Mg2ZnO3 [Immm] by PBEsol -> heat of formation -2.32 eV/atom
CaSr2Ra3Se3Te3 [Cm, #8] by PBEsol -> heat of formation -1.80 eV/atom
InAu5 [P-62m, #189] by LDA -> heat of formation -0.10 eV/atom
Al3B2As5 [I-4m2, #119] by optB88-vdW (remark: doubtful: it includes the strain energy of another functional's geometry) -> heat of formation -0.20 eV/atom
Al4TaZr [F-43m, #216] by PET-MAD-S 1.6 (machine-learned potential) -> heat of formation -0.44 eV/atom
PbGe2Si5 [Cm, #8] by PET-MAD-S 1.6 (machine-learned potential) -> heat of formation 0.14 eV/atom
Li6NO5I [F-43m, #216] by r²SCAN -> heat of formation -1.48 eV/atom
NiPdP [P-62m, #189] by PBEsol -> heat of formation -0.54 eV/atom
Al2Y3La3C2 [Fmmm, #69] by SCAN+rVV10 (remark: doubtful: it includes the strain energy of another functional's geometry) -> heat of formation -0.39 eV/atom
Mg3Sb2O8 [R-3m, #166] by SevenNet-l3i5 (machine-learned potential) -> heat of formation -1.91 eV/atom
CuIn3Sb2Te2 [P-4m2] by HSE06 -> heat of formation -0.32 eV/atom
In2CuPS2 [I-4m2, #119] by WC -> heat of formation -0.40 eV/atom
TiN [F-43m] by HSE06 (remark: doubtful: it includes the strain energy of another functional's geometry) -> heat of formation -1.57 eV/atom [observed: TiN (fcc metal lattice, Fm-3m): formation enthalpy = -337.9 kJ/mol, or -1.751 eV/atom (298 K)]
YSr3O [Pm-3m, #221] by r²SCAN -> heat of formation -0.83 eV/atom
RhHgTlI6 [P312, #149] by r²SCAN -> heat of formation -0.54 eV/atom
BeNa2GeSeS3 [P1, #1] by PBEsol -> heat of formation -0.87 eV/atom
TiZrHfS2Se4 [Cm, #8] by rVV10 -> heat of formation -1.35 eV/atom
Hf2SSe3 [P-1] by LDA (remark: doubtful: it includes the strain energy of another functional's geometry) -> heat of formation -1.40 eV/atom
Ga2Mg3O6 [R3m, #160] by PBEsol -> heat of formation -2.30 eV/atom
Cu2MgSrSi2 [P-3m1, #164] by r2SCAN+rVV10 -> heat of formation -0.31 eV/atom
NiTiSi2 [Pmn21, #31] by optB86b-vdW (remark: doubtful: it includes the strain energy of another functional's geometry) -> heat of formation -0.54 eV/atom
IrCsS2 [R-3m, #166] by RPA@r2SCAN -> heat of formation -0.86 eV/atom
CsLiTe [Pnma] by r2SCAN+SOC -> heat of formation -1.24 eV/atom
Hg6SeTe5 [P-4m2, #115] by r²SCAN -> heat of formation -0.20 eV/atom
V3P [Pm-3n, #223] by LDA -> heat of formation -0.76 eV/atom
Zr3GaSc2N6 [C2/m, #12] by MACE-MPA-0 (machine-learned potential) -> heat of formation -1.49 eV/atom
Ti6N [P-31m, #162] by MS0 -> heat of formation -0.59 eV/atom
PdCoMn4V6 [I4/mmm, #139] by LDA (remark: doubtful: it includes the strain energy of another functional's geometry) -> heat of formation -0.19 eV/atom
TaVPt6 [Cmmm] by PBEsol -> heat of formation -0.60 eV/atom
MoCa3O6 [R3, #146] by RPA@r2SCAN -> heat of formation -2.84 eV/atom
Li2TaBiO6 [R3] by SevenNet-l3i5+D3(BJ) (machine-learned potential) -> heat of formation -2.01 eV/atom
Al5CuZr [P4/mmm, #123] by PET-OMAD-S (machine-learned potential) -> heat of formation -0.28 eV/atom